Simulation summary

vacancy-compensated Gd-doped Pca2₁ ZrO$_2$, Gd on 6.25% of cation sites and vacancies on 1.56% of O sites, epitaxially strained to the (001) plane of the polar phase at -2% biaxial strain, in its own lowest-energy orientation, single Zr$_{30}$Gd$_2$O$_{63}$ SQS; r²SCAN+rVV10; effective coordination number of gadolinium 6.9; average length of bonds to Gd 2.320 angstrom; effective coordination number of zirconium 6.6; average length of bonds to Zr 2.139 angstrom; effective coordination number of oxygen 3.4; average length of bonds to O 2.144 angstrom